Task: estimate the PBE result for monoclinic La3TiO6 in #6.
Answer: Ti-site bond length averaged over the 4 nearest neighbours 1.965 Å